First-principles data

Compound & Method & Remark & 0 K thermochemical limit for the reaction [eV] \\
\hline
formation of the GeCl(OH)$_{2}$⁺/OH⁻ ion pair in electron collisions with free GeCl(OH)$_{3}$ molecules & ωB97M-V//ωB97X-D3(BJ) & not checked against measurements & 10.58 \\